DFT results

| crystal | symmetry | functional | result |
|---|---|---|---|
| Pd2Pt3Cu2 | C2/m, monoclinic | r²SCAN | states at the Fermi level 0.96 per eV per atom |
| Rb3Pb2MnF9 | P-3m1, trigonal | r2SCAN+U | hole mass (in the ab plane) 1.4 m_e; hole mass (along c) 1.7 m_e |
| Sr3TiTa2O9 | C2/m, monoclinic | r2SCAN+U | states at the Fermi level 0.14 per eV per atom |
| TlHoCoCl6 | P312, trigonal | r2SCAN+U+rVV10 | nearest neighbours (Co–Cl) 2.46 Å; nearest neighbours (Ho–Cl) 2.62 Å; nearest neighbours (Tl–Cl) 3.15 Å |
| Y2MgIr2 | Immm, orthorhombic | r²SCAN | elastic constant (C11) 149 GPa; elastic constant (C12) 88.6 GPa; elastic constant (C13) 76.0 GPa; elastic constant (C22) 212 GPa; elastic constant (C23) 56.5 GPa; elastic constant (C33) 168 GPa |
| KFe(SeO4)2 | R-3, rhombohedral | r2SCAN+U | nearest neighbours (Se–O) 1.62 Å; nearest neighbours (Fe–O) 2.01 Å; nearest neighbours (K–O) 2.96 Å |
| LiGeSbTe3 | P3m1, trigonal | r2SCAN+rVV10 | hole mass (in the ab plane) 0.32 m_e; hole mass (along c) 0.40 m_e |
| Sc4Mg3Au | P4/mmm | r²SCAN | mean Bader basin volume (Sc) 16.1 Å³; mean Bader basin volume (Mg) 25.9 Å³; mean Bader basin volume (Au) 34.3 Å³ |
| Zr2PtZn16 | R3m, rhombohedral | r²SCAN | mean interband ε2 from 800 to 2500 nm 42 |
| NbVCP | P-6m2 | r²SCAN | plasma frequency 4.09 eV; rms Fermi velocity 4.66 ×10⁵ m/s; resistivity times mean free path 14.2 ×10⁻¹⁶ Ω m²; lowest plasma frequency 4.04 eV; highest plasma frequency 4.12 eV; resistivity times mean free path along best axis 13.7 ×10⁻¹⁶ Ω m² |
| chalcopyrite lithium indium telluride | - | r2SCAN+rVV10 | mean Bader charge (Li) 0.87 e; mean Bader charge (In) 0.86 e; mean Bader charge (Te) -0.87 e |
| Cs3AgCa2F9 | C2/m, monoclinic | r²SCAN | effective density of valence states at 300 K 1.3e+21 per cm³; distance to the next valence band of its spin 1.04 eV; distance to the valence top of the other spin 0.37 eV |